Computed values

## V<sub>2</sub>Zr<sub>2</sub>GeSi in P4mm
GGA-PBE results
ρ: 6.375 g/cm3
mean nearest-neighbour (NN) spacing: 2.630 Å
lattice parameter a: 3.708 Å
lattice parameter c: 7.293 Å
average distance from the Zr site to its first coordination shell: 2.984 Å

## NiPtCo<sub>2</sub> in Pmmm
GGA-PBEsol results
ρ: 13.16 g/cm3
mean nearest-neighbour (NN) spacing: 2.431 Å
lattice parameter a: 2.577 Å
unit-cell edge length b: 3.583 Å
lattice parameter c: 5.077 Å
mean distance d<sub>avg</sub> of the 12 nearest atoms from the Ni site: 2.518 Å

## PbSnCs<sub>2</sub>Br<sub>3</sub>Cl<sub>3</sub> in Pmmm
GGA-PBEsol results
ρ: 4.204 g/cm3
mean nearest-neighbour (NN) spacing: 3.042 Å
lattice parameter a: 5.723 Å
unit-cell edge length b: 5.835 Å
lattice parameter c: 11.09 Å
mean distance d<sub>avg</sub> of the 6 nearest atoms from the Pb site: 2.866 Å

## TaWGeSi<sub>3</sub> in P4mm
GGA-PBEsol results
ρ: 10.10 g/cm3
mean nearest-neighbour (NN) spacing: 2.643 Å
lattice parameter a: 3.257 Å
lattice parameter c: 8.083 Å
mean distance d<sub>avg</sub> of the 10 nearest atoms from the Ta site: 2.678 Å